Simulation summary

scalar-relativistic r2SCAN gives the rhodium–indium neutral-atom pair in isolation (lowest electronic state found, positive if the In end is positive) a dipole moment μ at an interatomic distance of 1.4 Å of -0.26 D, a dipole moment μ at an interatomic distance of 1.5 Å of -0.31 D, a dipole moment μ at an interatomic distance of 1.6 Å of -0.16 D, a dipole moment μ at an interatomic distance of 1.8 Å of -0.11 D, a dipole moment μ at an interatomic distance of 2 Å of -0.35 D and a dipole moment μ at an interatomic distance of 2.2 Å of 0.02 D.
r2SCAN+rVV10//rev-vdW-DF2 gives the reaction AlF* + H* → Al* + HF* on Al/Rh-terminated RhAl(110) (remark: the same calculation in rev-vdW-DF2 missed its lab check; no saddle was found on the path; the top lies below the separated reactants or products) a barrier along the proposed path, relative to the separately adsorbed reactants of 2.74 eV.
LAK on r2SCAN geometries predicts that an O atom (bonded to 2 Ga and 1 Zn at 1.84 to 1.87 Å) in amorphous multicomponent oxide with In, Ga and Zn cations in a mole ratio of 2:3:1 (defect-free, quenched sample 2) (remark: such values missed their lab check; a learned potential made the glass) has a ¹⁷O quadrupole coupling C_Q (eQV_zz/h) of 5.17 MHz.
r2SCAN+rVV10 gives the reaction Si-O + H2S → Si-SH + H-O of one molecule with one Si-O bond in organosilicate glass (SiCOH) with two methyl groups to three Si (modelled as Si27C18O45H54) (at one 1.64 Å bond picked for a low product, with the attacked Si bonded to 3 O and 1 C, and the leaving O to 2 Si at an angle of 134° to the bond) (remark: this method missed its lab check on reaction energies; the glass is a bond-switching model; includes a lasting rearrangement of the glass) a ΔEr with respect to the isolated gas molecule and the empty glass host (exothermic if < 0) of 0.17 eV.
transition-state theory on HSE06-D3(BJ)//r2SCAN+rVV10 gives tris(acetylacetonato)ruthenium adsorbed on beta-Si₃N₄ (0001) with 6.0 OH and 6.0 NH groups per nm² (1.50 nm² cell) (remark: not checked against measurements; a lower, reacted state exists; the slab has a lower form) an Arrhenius parameter Ea of molecular desorption at 250 °C of 0.94 eV, a 150 °C rate constant for desorption as the intact molecule, as log10(k/s⁻¹) of 8.7, a 250 °C rate constant for desorption as the intact molecule, as log10(k/s⁻¹) of 10.8 and a 350 °C rate constant for desorption as the intact molecule, as log10(k/s⁻¹) of 12.3.
r2SCAN gives P-doped 4H-SiC (P6₃mc, 1.0×10²¹ cm⁻³, 2.08% of Si sites substituted) (periodic array of neutral dopants, site beside 4 C (quasi-cubic), at the undoped r2SCAN lattice, site symmetry 3m, no spin-orbit coupling) (remark: not checked against measurements; another form is close in energy, and other methods may prefer it) a Fermi level position above the conduction band edge of the undoped host in the rigid-band approximation (RBA) at the same electron count of 0.331 eV and a DOS(EF) of the pristine host under equivalent rigid-band electron doping of 6.6e+21 per eV per cm³.
PBEsol ΔSCF on r2SCAN+rVV10 geometries gives an I atom (bonded to 2 Ru of the surface; one of 3 alike) of reacted SiI4 (split into ISi (on Ru) and 3 × I (on Ru)) on clean (110)-oriented RuAl surface (coverage 1.00 per nm²) (remark: its lab check passed, but had no case like this; other products may be lower) an I 3d5/2 core-level binding energy (CLBE, Fermi-level reference, aligned to one measured peak) of 619.67 eV.
LAK predicts that HfNiGa (P-62m, hexagonal) (r2SCAN structure) has a ballistic conductance per unit area across the (0001) plane of 0.579 ×10¹⁵ S/m², a ballistic conductance per unit area across the (10-10) plane of 0.0588 ×10¹⁵ S/m², a ballistic conductance per unit area across the (11-20) plane of 0.0585 ×10¹⁵ S/m² and a ballistic conductance per unit area across the (10-11) plane of 0.502 ×10¹⁵ S/m².
transition-state theory on r2SCAN+rVV10 gives the reaction AlEt3 → C6H14Al* + H* (by C-H scission; AlEt3 = triethylaluminium) at a full inhibitor layer of butanethiol (bound by BuSH → C4H9S* + ½ H2; 5.9 per nm²), less one molecule per cell, on bare Mo(110) (1.54 nm² cell, gas at 10 Pa) (remark: not checked against measurements; an unconfirmed saddle; assumes that the H is carried off; the inhibitors move aside, over an unknown barrier; the top may be a constrained point on the way into the layer; with estimated vibrations) a base-10 logarithm of the per-site net rate in s⁻¹ at 150 °C, assuming no competing reactions of -14.9, a base-10 logarithm of the per-site net rate in s⁻¹ at 250 °C, assuming no competing reactions of -12.6 and a base-10 logarithm of the per-site net rate in s⁻¹ at 350 °C, assuming no competing reactions of -11.0.
r2SCAN gives a free-standing 0.67 nm thick (100) film of Mo3Si (Pm-3n) (5 atomic layers, both faces Mo/Si-terminated) (remark: not checked against measurements) a per-atom excess energy E_exc vs. bulk (0 K, extra atoms vs. diamond Si) of 0.674 eV atom⁻¹ and a nominal-area surface energy γ (0 K, excess atoms at the chemical potential of bulk Si in the diamond structure) of 2.49 J/m2.
ωB97M-V//ωB97X-D3(BJ) gives the gas-phase ion-pair formation e⁻ + Ge2 → Ge⁺ + Ge⁻ + e⁻ (parent molecule: digermanium) (remark: not checked against measurements) a 0 K thermochemical threshold energy of 9.09 eV.
LAK on r2SCAN geometries predicts that an In atom (bonded to 5 O at 2.07 to 2.32 Å) (the lower in coupling of 2 such) in non-crystalline In-Ga oxide of metal composition In:Ga = 3:1 (defect-free, quenched sample 4) (remark: such values missed their lab check, which had only other elements; a learned potential made the glass) has a ¹¹⁵In nuclear quadrupole coupling constant (C_Q) of -205 MHz.
PBE0-D3(BJ)/SMD//B3LYP-D4 with 12 explicit outer waters gives the aqueous half-reaction [Cu(C2H4NO2)2(H2O)] + e⁻ ⇌ [Cu(C2H4NO2)2]⁻ + H2O (ligand, in any protonation state: glycinate) (remark: the method's mean absolute error on like measurements is 0.19 V) an E⁰ vs. standard hydrogen electrode of -0.18 V.
PBE0-D3(BJ)//ωB97X-D3(BJ) predicts that the gas-phase dissociative ionization e⁻ + InMe2(nBu) → InMe(nBu)⁺ + CH3 + 2 e⁻ (remark: not checked against measurements) has a 0 K thermochemical threshold energy of 8.12 eV.
r2SCAN+rVV10 predicts that Al adatom on free-standing single-layer 1H-MoS₂ with a 21.8° tilt boundary of 5- and 7-fold rings containing S-S bonds (at the transition state for passing through) (remark: the highest hop lies on one face, not in the crossing) has a distance from the sheet's mid-plane of 3.48 Å, a QTAIM charge of Al of 0.96 e, a minimum Al–S separation of 2.50 Å and an E_def(sheet) of 0.14 eV.
r2SCAN+rVV10 predicts that an O atom (in C5HF6O2; bonded to C, and to Zn of the surface) of reacted hexafluoroacetylacetone (enol) (split into C5HF6O2 (on In and Zn) and H (on O)) on pristine am-InGaZnO₄ surface (coverage 0.86 per nm²) (remark: one small patch, and a learned potential made the glass; other products may be lower) has a r(O-C) of 1.24 Å, a d(O–Zn_surf) of 1.99 Å and a Δz above the uppermost heavy atom of the adsorbate-free surface of 0.3 Å.
r2SCAN+rVV10 predicts that the reaction imidazole → C3H3N2* + H* (by C-H scission, on the surface's metal atoms) on bare TiN(100) (1.16 nm² cell) (remark: its electronic state is in doubt) has a Bader charge of the reacting C atom at the transition state of 0.69 e and a Bader charge of the reacting H atom at the transition state of -0.24 e.
DD-RSH-CAM gives potassium replacing gallium in GaN (gallium(III) nitride) an upper limit of the stable charge-state range of 1 e and a lowest value of q among the stable charge states of -2 e.
r2SCAN+rVV10 predicts that wurtzite Ga0.75Sc0.25N with Al on 50% of the cation sites (stress-free, one quasi-random Al24Sc12Ga12N48 cell) has an effective coordination number of aluminum of 4.0, a mean bond length at Al sites of 1.902 Å, an effective coordination number of gallium of 4.0, a mean bond length at Ga sites of 1.955 Å, an effective coordination number of scandium of 4.0 and a mean bond length at Sc sites of 2.074 Å.
rev-vdW-DF2 gives the reaction Rh(acac)(CO)2(g) + 2 SiH2Cl2(g) → RhSi(s) + CH3CCH(g) + SiCl2(g) + CH2CO(g) + 2 CO(g) + 1/2 H2(g) + 2 HCl(g) + H2O(g) (acac: acetylacetonate) (remark: this method missed its lab check, putting depositions too far uphill) a ZPE-uncorrected reaction energy (electronic energies only) of 5.66 eV, a free energy of reaction, ΔGr, at 200 °C and a partial pressure of 1 bar for each gas of 1.41 eV, a free energy of reaction, ΔGr, at 300 °C and a partial pressure of 1 bar for each gas of 0.60 eV and a free energy of reaction, ΔGr, at 400 °C and a partial pressure of 1 bar for each gas of -0.20 eV.
PBEsol predicts that interstitial O at the asymmetric 53° grain boundary (12 -10 -2 3)/(-4 -6 10 13) in hcp Ru (site ranked 100 of 161 from the most stable by a learned potential, 0.77 solute atoms per nm²) (remark: not checked against measurements) has a segregation energy vs. lowest-energy bulk site in Ru (E_seg < 0: bound) of -0.76 eV.
PBE0-D3(BJ)//ωB97X-D3(BJ) predicts that gaseous Si(CH2SiMe3)Cl3 (name: trichloro(trimethylsilylmethyl)silane) (remark: not checked against measurements) has an ionization energy without geometry relaxation of 10.10 eV, an adiabatic ionization potential of 9.31 eV and a vertical detachment energy of the anion of 2.61 eV.
ωB97X-D3(BJ) predicts that the gas-phase reaction Si(CH3)3(N(CH3)2) + SiH(OSiH3)3 → SiH(CH3)3 + Si(OSiH3)3(N(CH3)2) (second reactant: a molecular model of a hydride; surface modeled: silica) has a ΔSr(T = 298 K, P = 1 bar) of 0.2 J/(mol K) and a zero-point vibrational energy contribution to the heat of reaction of -0.7 kJ/mol.
DD-PBE0 on HSE06 geometries gives a gold substitutional in Si (silicon) (charge +1, spin 1, about Cs symmetry, nucleus: Si with 3 Si at 2.33 to 2.38 Å and 1 Au at 2.44 Å, 2.44 Å from the atom with the most spin, mean of 2 alike) (remark: the ground state is unsure; the isotropic part lacks core polarization) an isotropic hyperfine constant a(²⁹Si) of -26.9 MHz and a ²⁹Si anisotropic hyperfine parameter b (with A∥ = a + 2b) of -12.0 MHz.
LAK on r2SCAN geometries gives a Ga atom (neighbours O at 1.82, 1.83, 1.87 and 1.87 Å; nearest metal Ga at 3.05 Å; 4.28 Å from the defect) at an O vacancy holding one H (charge 0; as H on metal; the missing O was bonded to 3 Ga; nearest metals Ga at 1.7 Å, Ga at 2.2 Å, Ga at 2.3 Å, Zn at 3.2 Å and Ga at 3.5 Å) in non-crystalline Ga-Zn oxide of metal composition Ga:Zn = 5:1 (remark: a learned potential made the glass; this form is never the stable one in HSE06) a spin-up minus spin-down s-electron count in the atomic PAW sphere of 0.004 electrons, a np↑ − np↓ within the atomic PAW sphere of 0.003 electrons and a spin-up minus spin-down d occupation in the atom's PAW sphere of 0.001 electrons.
B3LYP-D4/C-PCM gives the second transition state in the aqueous cleavage of the Al-O bond of Al(OH)2(H2O)-OSi(OH)3 (a cluster model of a silicate of Al) by HF2⁻ (3 further explicit waters, etchant at 1 mol/L, a path on which the metal first binds the new group; at this point: Al-F forms) an Al-O bond distance (bond to the leaving group) of 1.757 Å, a magnitude of the imaginary wavenumber of 141 1/cm, an incipient Al–F bond length of 2.552 Å and an angle between the forming bond and the leaving-group bond of 84 degrees.
r2SCAN+rVV10 predicts that antipolar orthorhombic Pbca ZrO₂ with a tin cation fraction of 25% (stress-free, one quasi-random Zr24Sn8O64 cell) has a cell volume divided by the number of cation sites of 33.40 Å3.
r2SCAN + spin-orbit coupling + a Boltzmann size-effect model predicts that YNi₄B (P6/mmm, hexagonal) (averaged over orientations, single crystal with fully diffuse surfaces) (remark: not checked against measurements; its bulk resistivity comes from a calculation that missed its lab check) has a thin-film resistivity at 295 K and 5 nm thickness of 43.5 uOhm cm, a thin-film resistivity at 295 K and 10 nm thickness of 33.2 uOhm cm, a thin-film resistivity at 295 K and 20 nm thickness of 27.7 uOhm cm and a thin-film resistivity at 295 K and 50 nm thickness of 24.5 uOhm cm.
r2SCAN+rVV10 predicts that the reaction Hf(Me2amd)3* + F* → Hf vacancy + HfF(Me2amd)3(g) (Me2amd = N,N'-dimethylacetamidinate) at a top Hf atom (originally bonded to 5 F and 1 O) on amorphous HfO2 with 6.7 F per nm² (1.19 nm² cell) (remark: not checked against measurements; a state may be metastable; crowded by its periodic images; one patch of a glass that a learned potential made; the surface is metastable, as it has a lower form) has a desorption energy of the etching product of 5.08 eV.
LAK on r2SCAN geometries predicts that an In atom (neighbours O at 2.10, 2.15, 2.16, 2.17 and 2.23 Å; nearest metal In at 3.23 Å; 5.01 Å from the defect) at interstitial H (charge 0; as a hydroxyl; nearest metals Ga at 2.4 Å, Ga at 2.6 Å, In at 2.7 Å, In at 2.8 Å and Ga at 2.8 Å) in non-crystalline In-Ga oxide of metal composition In:Ga = 1:1 (remark: a learned potential made the glass; this form is never the stable one in HSE06) has a spin-up minus spin-down s-electron count in the atomic PAW sphere of 0.002 electrons, a np↑ − np↓ within the atomic PAW sphere of -0.001 electrons and a spin-up minus spin-down d occupation in the atom's PAW sphere of 0.001 electrons.
r2SCAN gives Cl segregant at the Ta-terminated Mo(110)/WC-type TaN(0001) coincidence interface (one solute atom per 1.05 nm², matched at 15:14 surface cells, rotated by 0.4°, TaN strained by 1.4% and -0.7%) (remark: not checked against measurements; an idealized interface, with no sites tried inside the TaN; the host has moments that may be an artifact) a surface segregation energy, substitutional solute in bulk Mo to the Mo fracture surface, negative if bound of -6.31 eV.
ωB97M-V//r2SCAN+rVV10 gives the etch step *ZnF2 + *O + HF(g) + H2O(g) → *ZnF2-F + *O-H + H2O(g) (HF splitting its H-F bond over ZnF2 and O, with H2O as the proton's relay) on fluorinated wurtzite ZnO(0001), with 5.6 bridging F per nm² (1.08 nm² cell) (remark: not checked against measurements; a higher saddle may lie on the way; other bonds change too; the barrier may be largely the molecule's release from another site; the polar slab has an unscreened field) an overall barrier including desorption (largest rise from any state to a later one) of 1.33 eV.